Simulation summary

| compound | symmetry | case | method | result | experimental value |
|---|---|---|---|---|---|
| 15R-carborundum | - | -0.5% biaxial strain in the (0001) plane | AM05 | directionally averaged hole effective mass (harmonic mean) 0.727 m_0 | unstrained SiC (4H, P63mc): hole mass 1 m_e (300 K) |
| Ga2AlPAs2 | P3m1, No. 156 | +1.5% biaxial strain in the (11-20) plane | DFT (PBEsol) | V/N 22.3 Å3/atom | - |